{"compound": "Al8BiAs7", "space_group": "#216", "method": "r²SCAN", "lattice thermal conductivity in its best direction at 300 K by the Boltzmann equation in r2SCAN [W/(m K)]": 37.71}
{"compound": "Cd2ZnSe3", "space_group": "#44", "method": "r²SCAN", "shear modulus [GPa]": 19, "Young's modulus [GPa]": 51}
{"compound": "rhombohedral neodymium oxyfluoride", "space_group": "#166", "method": "HSE", "remark": "4f levels left out", "calculated band gap [eV]": 6.03}
{"compound": "SrZrN2", "space_group": "R-3m", "system": "(10-14) surface", "method": "r²SCAN", "ionization energy [eV]": 2.98}
{"compound": "K2Zn6O7", "space_group": "Pnnm", "system": "(010) surface", "method": "r²SCAN", "ionization energy [eV]": 5.14}
{"compound": "NdNiGe2", "space_group": "#63", "method": "r²SCAN", "volume [Å³/atom]": 18.5}
{"compound": "Ba(BF4)F", "space_group": "#11", "method": "r²SCAN", "density [g/cm³]": 4.23, "energy above competing phases [meV/atom]": -3, "cohesive energy [eV/atom]": 5.42}
{"compound": "Cs2GeS3", "space_group": "#12", "method": "r2SCAN+rVV10", "shear modulus [GPa]": 7.7, "Young's modulus [GPa]": 20.4}
{"compound": "Sr2HfO4", "space_group": "P42/ncm", "method": "PBE0", "volume [Å³/atom]": 15.2}
{"compound": "Mo3Al2GeSi3", "space_group": "I4mm", "method": "r2SCAN+rVV10", "formation energy [eV/atom]": -0.33}
{"compound": "Dy2CdTe4", "space_group": "Fd-3m", "method": "r2SCAN+rVV10", "remark": "4f moments left out", "net magnetic moment [μB/atom]": 0.00}
{"compound": "Fe7Ni2", "space_group": "P-3m1", "method": "r²SCAN", "width of the hyperbolic range of photon energy [eV]": 0.00, "chroma C*": 4, "lightness L*": 81, "redness a*": 1, "yellowness b*": 4, "least plasma energy over polarisations [eV]": 6.45}